When Ca2HfZrO6 in P4/mmm, No. 123 is calculated with GGA-PBEsol, the volume per atom is 13.6 A^3/atom.
We ran AM05 on PdAl in Pnma, No. 62 and found that its volume per atom is 14.2 A^3/atom.
When BaAlSiH in P3m1, No. 156 ((0001) biaxial strain, ε = +0.5%) is calculated with LDA, the volume per atom is 20.0 A^3/atom.
When Ni3Sn2Sb2 in C2/m, No. 12 (at the lattice parameters of Ni3Sn2Bi2) is calculated with optB88-vdW, the electronic DOS in a window of about ±0.2 eV centered on the Fermi energy is 0.551 states/eV per atom.
When L10 AuCu in P4/mmm, No. 123 ((001) biaxial strain, ε = +0.5%) is calculated with LDA, the electronic DOS in a window of about ±0.2 eV centered on the Fermi energy is 0.280 states/eV per atom and the average of the two in-plane principal stresses (tension taken as positive) is 0.784 GPa.
We ran r²SCAN on LiSbSe2 in Cm, No. 8 and found that its volume per atom is 24.3 A^3/atom.
When HfZrS4 in P3m1, No. 156 is calculated with r²SCAN+D3(BJ), the harmonic average of the effective mass of holes over crystal directions is 0.821 m₀, the shear modulus (VRH average) is 23.63 GPa, the Young's modulus (Voigt–Reuss–Hill average) is 58.86 GPa, the elastic tensor component C11 is 147.8 GPa and the elastic tensor component C12 is 29.61 GPa.
When PbCu2S2 in I4/mmm, No. 139 is calculated with r²SCAN, the volume per atom is 17.9 A^3/atom.
We ran GGA-PBE on cubic potassium hexabromostannate in Fm-3m, No. 225 ((110) biaxial strain, ε = -1.5%) and found that its density is 3.574 g/cm³, its average nearest-neighbor distance is 2.895 Å, its smallest first-neighbour distance of tin is 2.638 Å, its d_max from Sn to its first coordination shell is 2.644 Å and its ε_zz (z normal to the (110) plane) is 1.325 %. Experimentally, unstrained K2SnBr6 (phase not stated) has a density of 3.783 g/cm³.
We ran LDA+U on MgCoO2 in R-3m, No. 166 and found that its calculated energy gap is 1.85 eV.
We ran LDA on Pb2ZrGeN4 in Cm (-2% biaxial strain in the (100) plane) and found that its electron effective mass is 0.44 m₀.
We ran PET-OMat-S (machine-learned potential) on TaSi5C6 in P3m1, No. 156 ((0001) biaxial strain, ε = +1%) and found that its volume per atom is 11.3 A^3/atom.
We ran PET-OMat-S (machine-learned potential) on Pb2ZrSnO6 in P4mm, No. 99 ((100) biaxial strain, ε = -1.5%) and found that its volume per atom is 14.3 A^3/atom.
When CdZnTe2 in R3m, No. 160 (P = 2 GPa) is calculated with PET-OMat-S (machine-learned potential), the lowest optical-branch frequency at the BZ center (negative for an imaginary mode) is 28.40 1/cm.
We ran GGA-PBE on SnSi7C8 in R3m, No. 160 and found that its calculated minimum direct band gap is 1.862 eV.
When lead dihydride in Fm-3m, No. 225 is calculated with r²SCAN, the density is 7.867 g/cm³, the average nearest-neighbor distance is 2.430 Å, the unit-cell parameter a is 5.611 Å and the Pb-site bond length averaged over the 8 nearest neighbours is 2.430 Å.
When Ti6ZnAlC2 in P4/mmm, No. 123 is calculated with PW91, the electronic DOS in a window of about ±0.2 eV centered on the Fermi energy is 0.614 states/eV per atom.
When AlNbO4 in P-4m2 is calculated with GGA-PBEsol, the ΔE_f is -2.71 eV per atom.
When MgCdTe2 in P3m1, No. 156 ((0001) biaxial strain, ε = -0.75%) is calculated with PET-MAD-S 1.6 (machine-learned potential), the strain energy per atom is 0.824 meV per atom and the average of the two in-plane principal stresses (tension taken as positive) is -0.500 GPa.
When cubic aluminum trifluoride (uniaxial strain ∥ [001]: +3%, transverse dimensions constant) is calculated with GGA-PBEsol, the average nearest-neighbor distance is 1.818 Å, the smallest first-neighbour distance of fluorine is 1.804 Å and the d_max from F to its first coordination shell is 1.858 Å.
When Zr2HfCN2 in I4/mmm is calculated with PET-OMat-S (machine-learned potential), the volume per atom is 12.3 A^3/atom.
We ran GGA-PBE on KLaCrO4 in Cmcm, No. 63 (ordered, space group Amm2, 78% unlike pairs) and found that its density is 5.240 g/cm³, its average nearest-neighbor distance is 2.098 Å, its unit-cell parameter a is 5.407 Å, its unit-cell parameter b is 12.89 Å and its unit cell dimension c is 5.348 Å.
We ran GGA-PBE on HfGe in Fm-3m, No. 225 and found that its electronic DOS in a window of about ±0.2 eV centered on the Fermi energy is 0.269 states/eV per atom and its Fermi-surface average of v_F is 4.889 10⁵ m/s.
We ran GGA-PBEsol on YInSc5N7 in Cm, No. 8 ((001) biaxial strain, ε = -2%) and found that its volume per atom is 11.5 A^3/atom.
We ran r²SCAN on HfZrN in Cmmm, No. 65 (uniaxial [010] strain of +1%) and found that its calculated energy gap is 0.00 eV.
We ran r²SCAN on potassium lutetium sulfide in R-3m, No. 166 ((10-10) biaxial strain, ε = +1.5%) and found that its strain energy per atom is 3.496 meV per atom and its average of the two in-plane principal stresses (tension taken as positive) is 1.478 GPa.
We ran GGA-PBE on Fe3Sn in Fm-3m, No. 225 (remark: doubtful: it includes the strain energy of another functional's geometry) and found that its ΔE_f is 0.18 eV per atom.
When MgIn2H8 in P-3m1, No. 164 is calculated with GW (G0W0 from PBE), the calculated minimum direct band gap is 5.666 eV.
We ran GGA-PBEsol on Sb3GaO4S2 in Amm2, No. 38 (P = 8 GPa) and found that its electronic DOS in a window of about ±0.2 eV centered on the Fermi energy is 0.109 states/eV per atom.
When KLaTi2O6 in I-42m, No. 121 is calculated with GGA-PBE, the ΔE_f is -2.99 eV per atom.
When SVO4F in Pnma, No. 62 is calculated with r²SCAN, the magnetic moment per atom is 0.29 μ_B/atom.
When Hg3S2Se in C2 is calculated with PBE+D3(BJ) (remark: doubtful), the calculated energy gap is 0.98 eV.